r2SCAN+rVV10//rev-vdW-DF2 predicts that CH$_{3}$NHCCH$_{2}$/Ru(0001) (remark: the same calculation in rev-vdW-DF2 missed its lab check) has a formation energy w.r.t. CH$_{4}$(g) + NH$_{3}$(g) + H$_{2}$(g) of 2.00 eV.

PBEsol + Boltzmann transport with a constant mean free path gives tetragonal Ca$_{3}$Hg$_{2}$ in No. 127 (r2SCAN structure) (remark: not checked against measurements) a relative resistivity change in a transverse magnetic field (orbital effect, averaged over three axes, B times mean free path of 100 T nm) of 4.3 %, a relative resistivity change in a transverse magnetic field (orbital effect, averaged over three axes, B times mean free path of 1000 T nm) of 62 %, a longitudinal Lorentz-force magnetoresistance Δρ/ρ$_{0}$ (three-axis mean, B × mean free path = 100 T nm) of 1.7 % and a longitudinal Lorentz-force magnetoresistance Δρ/ρ$_{0}$ (three-axis mean, B × mean free path = 1000 T nm) of 19 %.

LDA predicts that Pca2₁ ZrO$_{2}$ with 3.12% Ba on cation sites, compensated by vacancies on 1.56% of O sites (stress-free, one quasi-random Zr31BaO63 cell, single domain, axis 1 the long one and 3 along the polarization as counted from fluorite) (remark: not checked against measurements) has a piezoelectric stress coefficient e$_{33}$ of -1.80 C/m2, a piezoelectric stress coefficient e$_{31}$ of -1.17 C/m2, a piezoelectric stress coefficient e$_{32}$ of -1.91 C/m2, a piezoelectric stress coefficient e$_{15}$ of -0.17 C/m2 and a piezoelectric stress coefficient e$_{24}$ of 0.69 C/m2.

r2SCAN+rVV10 predicts that one Ta adatom on free-standing monolayer 1H-MoS$_{2}$ with one Mo replaced by Re (at the transition state for passing through) has a closest Ta–Mo distance of 2.63 Å and a deformation energy, E$_{def}$, of the 2D sheet of 7.38 eV.

ωB97M-V//ωB97X-D3(BJ) gives the gas-phase dissociative ionization e⁻ + CF3C≡CH → CF3⁺ + C2H + 2 e⁻ (parent molecule: 3,3,3-trifluoropropyne) a 0 K thermochemical limit for the reaction of 14.43 eV.

CCSD(T)//ωB97X-D3(BJ) predicts that the gas-phase protolysis Si(CH3)3(N(CH3)2) + CH3OH → Si(CH3)3(OCH3) + HN(CH3)2 has a ΔH$_{rxn}$ at 298 K of -49.4 kJ/mol.

HSE06 at r2SCAN's lattice gives N on O's site next to a vacancy of Sc in cubic Sc2O3 in Ia-3 (charge +2, C1 symmetry, local vibrational mode: the 2nd highest of 3, an asymmetric O-N-O stretch) (remark: its lab check passed, but had no case like this) a harmonic wavenumber ν̃ of 1339 cm⁻¹.

RPBE//r2SCAN+rVV10 predicts that reconstructed hydroxylated hexagonal La$_{2}$O$_{3}$(0001) (OH-terminated) with 10.0 OH/nm² replaced by F (1.20 nm² cell) (remark: a rebuilt layer, which a real surface needn't reach) has a vacuum-level shift ΔE$_{vac}$ from the unmodified surface, with the slab-interior potential as reference of 1.38 eV.